Computed values

GGA-PBEsol run on wurtzite GaN co-doped with Zn (16.7% of cation sites) and Si (16.7% of cation sites), (0001) layer biaxially strained by +2%, one quasi-random Ga32Zn8Si8N48 structure, one polar domain (remark: not checked against measurements) finished: piezoelectric coefficient e33 = 0.99 C/m², piezoelectric coefficient e31 = -0.20 C/m², piezoelectric coefficient e15 = -0.18 C/m², e31,f = -0.46 C/m²
LDA run on Ca-substituted polar orthorhombic HfO2 with Ca on 6.25% of cation sites and 3.12% of the O sites vacant to compensate it, (111) layer strained biaxially by -2%, random alloy modelled by a single Hf30Ca2O62 SQS, no domain walls, long axis as 1 and polarization direction as 3, fluorite taken as the nonpolar reference (remark: not checked against measurements) finished: piezoelectric coefficient e33 = -1.73 C/m², piezoelectric coefficient e31 = -0.63 C/m², piezoelectric coefficient e32 = -1.54 C/m², piezoelectric coefficient e15 = -0.06 C/m², piezoelectric coefficient e24 = 0.62 C/m²
r2SCAN+rVV10 run on noncentrosymmetric orthorhombic Pca2₁ polymorph of ZrO2, film orientation (001), biaxial strain +1%, domain state: single, tensor axes: 1 = long axis, 3 = P direction from the fluorite reference (remark: not checked against measurements) finished: piezoelectric coefficient e33 = -1.98 C/m², piezoelectric coefficient e31 = -2.26 C/m², piezoelectric coefficient e32 = -2.01 C/m², piezoelectric coefficient e15 = -0.39 C/m², piezoelectric coefficient e24 = 0.66 C/m²
LDA run on wurtzite-type AlN with yttrium on 16.7% of the cation sites, filling adjoining basal planes sequentially, variable-cell relaxation to zero stress, Al40Y8N48 supercell, single-domain state (remark: not checked against measurements) finished: piezoelectric coefficient e33 = 1.48 C/m², piezoelectric coefficient e31 = -0.49 C/m², piezoelectric coefficient e15 = -0.61 C/m², e31,f = -1.07 C/m²